At the DFT (PBEsol) level, a neutral native Si interstitial (Si_i) in trigonal TaSiC2 in P3m1 (36-atom cell, from the pure elements) shows an E_form of 0.23 eV.

At the DFT (PBE) level, the (11-20) surface plane of trigonal HgZnS2 in P3m1 (3.9 Å film) (remark: doubtful: it includes the strain energy of another functional's geometry) shows a surface energy of 0.22 J m-2.

At the r2SCAN+SOC level, a film, in (111) orientation, of LaAc3 (about 9 Å thick, with Ag for the outermost Ac) shows a DOS near EF (about ±0.2 eV) of 1.165 states/eV per atom.

According to DFT (PBEsol), rhombohedral In2GaAlSe6 in R3 has an enthalpy of formation of -0.53 eV/atom.

According to MACE-MPA-0 (machine-learned potential), rhombohedral InScO3 in R3c has an incompressibility of 162 GPa.

At the DFT (PBE) level, the (110) surface plane of CsCl-type HfCo (6.7 Å film) shows a ⟨dNN⟩ of 2.639 Å, a distance between the top and bottom atomic planes of the slab of 4.464 Å and a separation of the closest pair of atoms of 2.544 Å.

At the DFT (PBE) level, Mn on the Fe site (Mn_Fe) in rhombohedral ScBi2FeO6 in R3 (1 in 4) shows a lattice constant a of 5.688 Å, a length of lattice vector c of 14.41 Å, an avg. dopant–NN distance (6 neighbors) of 2.071 Å and a change in average atomic volume of -0.047 %.

According to PET-OMat-S+D3(BJ) (machine-learned potential), a neutral Cu interstitial defect (Cu_i) in trigonal Ga2TeSe in P3m1 (48-atom cell, from the pure elements) has an E_form of 1.06 eV.